According to HSE06 ΔSCF on r2SCAN+rVV10 geometries, a C atom (in CH3AlCl; bonded to 3 H and Al) of the adsorbed product of the step O-H* + AlMe2Cl → O-AlMeCl* + CH4 on (101) surface of α-cristobalite SiO2 with a single-silanol density of 4.9 nm⁻² (at a coverage of 0.61/nm²) (remark: not checked against measurements; the product may have lower forms) has a C 1s core-electron binding energy shift (ΔCEBE) relative to C attached to 3 H and Al in an isolated (CH3)2AlCl molecule of -0.63 eV.